Simulation summary

At the TM level, Cu<sub>2</sub>NiSnO<sub>4</sub> [P2/m] (remark: doubtful: it includes the strain energy of another functional's geometry) shows an energy of formation of -1.01 eV per atom.

According to r²SCAN, ordered Mg<sub>0.25</sub>Hg<sub>0.5</sub>Zn<sub>0.25</sub>S [P3m1] has a lattice constant a of 4.041 Å, a lattice constant c of 13.30 Å, a density of 5.465 g/cm³ and a mean distance to the nearest neighbour of 2.452 Å.

At the TM level, FePb<sub>2</sub> [I4/mcm] shows a volume of 21.4 Å³ per atom.

At the r2SCAN+D3(BJ) level, ordered Sn<sub>0.75</sub>Ge<sub>0.25</sub>S<sub>0.5</sub>Se<sub>1.5</sub> [P3m1] (+0.8% biaxial strain in the (0001) plane) shows a strain normal to the (0001) plane of -0.677 %.

According to GGA-PBEsol, Cs<sub>3</sub>H<sub>2</sub>F [Immm] (-0.75% biaxial strain in the (001) plane) has a lowest optical phonon at the zone centre (negative if imaginary) of 38.02 cm⁻¹, a mean electronic relative permittivity of 3.007 and a long-wavelength refractive index (mean over directions) of 1.734.

According to PET-OMAD-S (machine-learned potential), ordered Sc<sub>0.5</sub>Al<sub>0.5</sub>N [R3m] has a bulk modulus of 163 GPa.

According to r²SCAN, HfZr2Co6Sn3 [Immm] has a density of 9.720 g/cm³, a mean distance to the nearest neighbour of 2.697 Å, a lattice constant a of 4.417 Å, a lattice constant b of 6.250 Å, a lattice constant c of 13.25 Å and a mean distance from the Hf site to its 8 nearest neighbours of 2.693 Å.

At the TASK level, Ca<sub>3</sub>SnF<sub>2</sub> [Cmcm] (+1.6% biaxial strain in the (001) plane, other dimensions held) shows a calculated band gap of 1.85 eV.

According to r2SCAN+D3(BJ), AgGaSnO<sub>4</sub> [I-4] has a calculated band gap of 0.90 eV.

At the GGA-PBEsol level, YScCuAg [P4mm] (on the lattice of YScAuAg) shows a density of states within about 0.2 eV of the Fermi level of 0.727 states/eV per atom, a mean Fermi velocity of 3.998 10⁵ m/s, a Drude plasma energy (mean over directions) of 4.059 eV, a Drude plasma energy (in the basal plane) of 4.420 eV, a Drude plasma energy (along c) of 3.217 eV and a resistivity times mean free path, ρλ (mean over directions) of 13.87 10⁻¹⁶ Ω m².

According to r²SCAN, HgZnSe2 [P63mc] (remark: doubtful) has a lattice thermal conductivity along the c axis at 300 K of 1.004 W/(m K).

At the CAM-B3LYP level, InAl<sub>2</sub>P<sub>2</sub>As [Imm2] shows a calculated smallest direct gap of 4.712 eV.

According to r²SCAN, YScIn2N4 [P-42m] (remark: without LO-TO splitting) has a top optical phonon of 614 cm⁻¹.

According to HSE06, CsCdBiCl<sub>6</sub> [P312] has a lowest optical phonon at the zone centre (negative if imaginary) of 33.72 cm⁻¹.

At the M06-SX level, ZrV2S3Se3 [P3m1] shows a largest spin moment on one atom of 1.422 μB.

At the LDA (VWN) level, Co<sub>3</sub>Si [Pm-3m] (+0.75% biaxial strain in the (111) plane) shows a net moment of 0.38 μB per atom.

According to r²SCAN, MoNiSi [Imma] (on the lattice of MoNiGa) has an electron-phonon coupling constant λ of 0.631 and an electrons' mean free path at 300 K of 2.876 nm.

According to GGA-PBEsol, Hf<sub>3</sub>Nb<sub>5</sub>Ru<sub>4</sub> [I4/mmm] has a volume of 16.9 Å³ per atom.

At the r²SCAN level, Sc<sub>3</sub>RuGaAl<sub>2</sub>Ge<sub>2</sub> [Amm2] shows a calculated band gap of 0.00 eV.

At the MACE-MPA-0 (machine-learned potential) level, LiFePb<sub>2</sub>O<sub>6</sub> [R3] shows an elastic constant C44 of 41.97 GPa, a Poisson's ratio (Hill average) of 0.264, a longitudinal speed of sound in a polycrystal of 4.430 km/s, a transverse speed of sound in a polycrystal of 2.507 km/s and an elastic Debye temperature of 355.8 K.

According to PBE0, MgAu<sub>2</sub>F<sub>8</sub> [C2/m] (-4.5% biaxial strain in the (001) plane, other dimensions held) has a calculated band gap of 4.54 eV.

At the GGA-PBEsol level, RhCu2In [P4/mmm] shows a resistivity at 300 K of 9.0 μΩ cm.

According to r2SCAN+rVV10, MgMnCo2 [P4/mmm] has a density of states within about 0.2 eV of the Fermi level of 0.824 states/eV per atom, a mean Fermi velocity of 2.421 10⁵ m/s, a spin polarisation near the Fermi level of -12.21 % and a largest spin moment on one atom of 2.552 μB.

According to GGA-PBEsol, MgLu<sub>2</sub>TiO<sub>6</sub> [R-3] has a bulk modulus of 124 GPa.

At the rVV10 level, ordered SnS<sub>1.5</sub>Se<sub>0.5</sub> [P-1] (+0.8% biaxial strain in the (100) plane) shows a volume of 25.2 Å³ per atom.

According to GGA-PBEsol, TlSnGaF6 [P3] has a shear modulus (Hill average) of 9.59 GPa, a Young's modulus (Hill average) of 24.20 GPa, an elastic constant C11 of 46.06 GPa, an elastic constant C12 of 28.11 GPa and an elastic constant C13 of 6.84 GPa.

At the GGA-PBEsol level, SrMgCu2Ga2 [P-3m1] shows an energy of formation of -0.30 eV per atom.

At the LDA level, Nb2GaAl3 [R-3m] (at 9 GPa) shows a density of states within about 0.2 eV of the Fermi level of 0.522 states/eV per atom.

At the RPA@r2SCAN level, LiGaC [F-43m] shows an energy of formation of 0.01 eV per atom.

According to HSE06, half-Heusler ZrRuTe (+1.6% uniaxial strain along [111]) has a calculated band gap of 1.81 eV.

According to PET-MAD-S 1.6+D3(BJ) (machine-learned potential), Ba6TiO8 [Fm-3m] has a bulk modulus of 86 GPa.

According to GGA-PBEsol, ordered In<sub>0.75</sub>Ga<sub>0.25</sub>Te<sub>0.25</sub>Se<sub>0.5</sub>S<sub>0.25</sub> [Pm] (remark: doubtful: it relaxed to a cell whose proportions differ from the given one's by over 8%) has a mean electronic relative permittivity of 15.26 and a long-wavelength refractive index (mean over directions) of 3.907.